DFT results

ordered Sc0.5Al0.5BN2 [Pm, #6] / DFT (PBEsol) / orientationally averaged effective hole mass (harmonic average) 1.254 m_e / highest Γ-point phonon frequency of the simulation cell 1061 cm-1
PbF4 [I4/mmm], sheet, 3 layers / r2SCAN+D3(BJ) (remark: doubtful) / orientationally averaged effective hole mass (harmonic average) 8.243 m_e
Sn3GeO4 [I4mm], sheet, 2 layers / rev-vdW-DF2 (remark: doubtful) / orientationally averaged effective hole mass (harmonic average) 2.091 m_e
ZnSiO3 [C2/m] / PBE+rVV10L (remark: doubtful) / orientationally averaged effective hole mass (harmonic average) 1.529 m_e
BiSbSe2Te [R-3m, #166], 2D form, 1 layer / PBE+D3(BJ) / orientationally averaged effective hole mass (harmonic average) 0.521 m_e
Sb6SSe4Te4 [Cm, #8], 2D form, 1 layer / r2SCAN+D3(BJ) (remark: doubtful) / orientationally averaged effective hole mass (harmonic average) 0.265 m_e
Al3Ga3PN5 [P1] / DFT (PBEsol) (remark: doubtful) / orientationally averaged effective hole mass (harmonic average) 0.754 m_e
AlZnScO4 [R3m, #160] / DFT (PBEsol) (remark: doubtful) / orientationally averaged effective hole mass (harmonic average) 1.067 m_e
Sn2HfGeO8 [P2/m, #10] / DFT (PBE) / orientationally averaged effective hole mass (harmonic average) 1.772 m_e
ordered Sc0.375Ga0.25Al0.375N [Pm, #6] / DFT (PBEsol) (remark: doubtful) / orientationally averaged effective hole mass (harmonic average) 4.880 m_e
Al3In2P3Sb2 [Cm] / DFT (PBEsol) (remark: doubtful) / orientationally averaged effective hole mass (harmonic average) 0.188 m_e
GaLiAsI [R3m, #160] / DFT-LDA / orientationally averaged effective hole mass (harmonic average) 0.140 m_e
Mg2Zn3CdSSe5 [P3m1] / r2SCAN+rVV10 / orientationally averaged effective hole mass (harmonic average) 0.485 m_e / mixing energy relative to Mg2Zn4SSe5 and Mg2Cd4SSe5 in the P3m1 structure 14.23 meV per atom
ordered TlIn0.75Ga0.25Se2 [P-42m, #111] / r2SCAN meta-GGA / orientationally averaged effective hole mass (harmonic average) 0.556 m_e / mixing energy relative to TlInSe2 and TlGaSe2 in the I4/mcm structure 3.635 meV per atom
Sn2PbCdZnSe5 [Cm] / AM05 / orientationally averaged effective hole mass (harmonic average) 0.323 m_e
Pt2HfS6 [P-31m, #162] / PBE+D3(BJ) / orientationally averaged effective hole mass (harmonic average) 0.633 m_e